Calculated properties

* C$_5$H$_5$NO$_3$S (P2$_1$/c), P = 6 GPa: HSE06+D3(BJ) calculated smallest direct gap 4.120 eV
* La10Ag8ZnPt (I4/mmm): HISS density of states within about 0.4 eV of the Fermi level 0.675 states/eV per atom
* MnMoAs (P4/nmm), -3% [100] uniaxial strain: PBEsol volume 15.0 Å³ per atom
* Ga2SnTe (I-42d), +3% uniaxial strain along [100]: PBEsol volume 29.9 Å³ per atom